Calculated properties

Calculations on an O atom (bonded to 1 In and 3 Zn; 3.92 Å from the defect) at an O vacancy holding two H (charge +2; as one H on metal and a hydroxyl; the missing O was bonded to 1 Ga and 3 Zn; nearest metals Ga at 1.8 Å, Zn at 2.1 Å, Zn at 2.3 Å, Zn at 2.8 Å and Zn at 3.3 Å) in a-InGaZnO (In:Ga:Zn = 1:3:6) with LAK on r2SCAN geometries (remark: such values missed their lab check; a learned potential made the glass; the structure isn't a minimum in HSE06) yield a quadrupole coupling C_Q of ¹⁷O of 2.49 MHz.

Calculations on an O atom (bonded to 2 In, 1 Ga and 1 Zn; 3.80 Å from the defect) at an O vacancy holding two H (charge 0; as two H on metals; the missing O was bonded to 1 In, 1 Ga and 1 Zn; nearest metals Ga at 1.8 Å, Zn at 2.2 Å, In at 2.3 Å, Zn at 2.8 Å and Ga at 3.6 Å) in InGaZnO4 in the amorphous state with r²SCAN (remark: not checked against measurements; a learned potential made the glass; includes a lasting rearrangement of the glass; with the core hole its sign may differ) yield an initial-state O 1s binding-energy shift (relative to its element's mean in the defect-free film) of -0.14 eV and an initial-state O 1s binding-energy shift (relative to the same atom without the defect) of -0.35 eV.

Calculations on the gas-phase ion-pair formation e⁻ + Si(OMe)2(OtBu) → Si(OMe)2⁺ + OtBu⁻ + e⁻ with B2GP-PLYP-D3(BJ)//ωB97X-D3(BJ) (remark: not checked against measurements) yield a thermochemical threshold energy at 0 K of 9.56 eV.

Calculations on breakdown of CH2C(CH)O already adsorbed on nickel (111) into CH2CO* and CH* with harmonic transition-state theory on r2SCAN+rVV10//rev-vdW-DF2 (remark: the same calculation in rev-vdW-DF2 missed its lab check on barriers) yield a log10 of the forward rate constant in s⁻¹ (200 °C) of 7.3, a log10 of the forward rate constant in s⁻¹ (300 °C) of 8.4, a log10 of the forward rate constant in s⁻¹ (400 °C) of 9.2 and a log10 of the backward rate constant in s⁻¹ (300 °C, per site at unit coverages) of 7.5.

With PBEsol, we obtain for rhombohedral aluminum oxide [R-3c, no. 167] (corundum lattice, loaded perpendicular to (0001) at constant lateral cell dimensions) a true tensile stress (at 1.2% tensile strain) of 5.49 GPa, a true tensile stress (at 3% tensile strain) of 13.3 GPa, a true tensile stress (at 6% tensile strain) of 25.5 GPa, a true tensile stress (at 9% tensile strain) of 36.4 GPa and a true tensile stress (at 12% tensile strain) of 46.1 GPa.

Calculations on an O atom (bonded to 4 In; 2.33 Å from the defect) at an O vacancy holding two H (charge +2; as one H on metal and a hydroxyl; the missing O was bonded to 4 In; nearest metals In at 2.0 Å, In at 2.3 Å, In at 2.4 Å, In at 3.0 Å and In at 3.7 Å) in In2O3 in the amorphous state with r²SCAN (remark: such values missed their lab check; a learned potential made the glass) yield a quadrupole coupling C_Q of ¹⁷O of 4.73 MHz and a field-gradient asymmetry η of 0.23.

Calculations on CsCl-type MgRh [Pm-3m] with PBEsol + Boltzmann transport (remark: the same calculation in r2SCAN missed its lab check) yield a phonon-limited resistivity at 295 K of 4.97 μΩ cm, a phonon-limited resistivity at 373 K of 6.43 μΩ cm and a phonon-limited resistivity at 673 K of 11.9 μΩ cm.

Calculations on TiO2 (rutile) (I-4 film, (001) orientation, epitaxially clamped to WO2) with LDA (remark: not checked against measurements) yield a strain energy relative to the stress-free cell of 226.5 meV per formula unit, a mean in-plane stress (positive if tensile) of 11.6 GPa and an imposed biaxial strain (positive if tensile) of 6.77 %.

With LDA + Kubo-Greenwood on PBEsol geometries, we obtain for antisite disorder in tetragonal Re2Al [I4/mmm, no. 139] (direction-averaged, atomic motion neglected, long-range order -0.01, ordered limit 1, random limit 0) (remark: not checked against measurements; a cell changed shape, which a film might not allow) a residual resistivity of 176 μΩ cm.

With transition-state theory on PBEsol with r2SCAN+rVV10's prefactor, we obtain for Cu on Ir(111)-supported pseudomorphic bilayer Pt (one adatom) (remark: not checked against measurements; the added element's arrangement is assumed; only a scale, as the barrier is under 3 kT) a rate per path of hopping in the easiest direction (400 °C) of 1.5e+11 s⁻¹.

With scalar-relativistic MP2, we obtain for the Y + Cd system (two neutral atoms in free space) (lowest potential curve found, separated-atom asymptote set to zero) (remark: not checked against measurements) an interaction energy (3 Å apart) of 0.007 eV.

With transition-state theory on rev-vdW-DF2//r2SCAN+rVV10, we obtain for the reaction imidazole → N2C3H3* + H* (by N-H scission) on clean (111) facet of Cu (10 Pa gas pressure, 0.88 nm² cell) (remark: this method missed its lab check on sticking probabilities; assumes that the H is carried off; with estimated vibrations) a log10 of the net rate per site in s⁻¹, ignoring competing reactions (150 °C) of -4.9, a log10 of the net rate per site in s⁻¹, ignoring competing reactions (250 °C) of -3.9, a log10 of the net rate per site in s⁻¹, ignoring competing reactions (350 °C) of -3.2 and a log10 of the net rate per site in s⁻¹, ignoring competing reactions (450 °C) of -2.7.

With B2GP-PLYP-D3(BJ)//ωB97X-D3(BJ), we obtain for the gas-phase dissociative electron attachment e⁻ + iPr-fmd → (CH3)2CHNCHN + iPr⁻ (parent molecule: the neutral radical of the N,N'-diisopropylformamidinato ligand) (remark: not checked against measurements) a thermochemical threshold energy at 0 K of 3.54 eV.

Calculations on the reaction SiCl3CH3(g) → SiCl2CH3* + Cl* (dissociative adsorption; SiCl2CH3 goes to the C atom and Cl to the Si atom) at an atom of a step's edge and the lower terrace's nearest (bare C and bare Si) on 4H-SiC(0001) with bilayer-height steps and H termination away from the reaction site (A = 2.62 nm² per surface cell) with r2SCAN+rVV10 (remark: this method missed its lab check on barriers) yield an activation barrier (from the adsorbed state) of 0.12 eV, a transition-state energy (relative to the separated reactants) of -0.35 eV, a reverse barrier of 1.90 eV and an overall barrier (largest rise from any state to a later one) of 0.12 eV.

With HSE06 + Boltzmann transport with a constant relaxation time, we obtain for tetragonal CaAu2Si2 [I4/mmm, no. 139] (r²SCAN geometry) (remark: the same calculation in r2SCAN missed its lab check on Hall coefficients for a constant mean free path) an ordinary weak-field Hall coefficient at 295 K (negative if electron-like) (field along a) of -0.338 ×10⁻¹⁰ m³/C, an ordinary weak-field Hall coefficient at 295 K (negative if electron-like) (field along c) of -0.226 ×10⁻¹⁰ m³/C and an ordinary weak-field Hall coefficient at 295 K (negative if electron-like) (averaged over directions) of -0.301 ×10⁻¹⁰ m³/C.

Calculations on a 3-layer stack of BN in Ab Bc Ca stacking (stacking order: bottom → top, anions: uppercase, doping: symmetric dual gate, carrier temperature: 300 K, geometry: fixed) with LDA (remark: not checked against measurements) yield a share of the carriers on layer 1 from the bottom with 3×10¹³ holes per cm² of 0.62, a share of the carriers on layer 2 from the bottom with 3×10¹³ holes per cm² of 0.20, a share of the carriers on layer 3 from the bottom with 3×10¹³ holes per cm² of 0.19, a share of the carriers on layer 1 from the bottom with 1×10¹³ holes per cm² of 0.81, a share of the carriers on layer 2 from the bottom with 1×10¹³ holes per cm² of 0.16 and a share of the carriers on layer 3 from the bottom with 1×10¹³ holes per cm² of 0.03.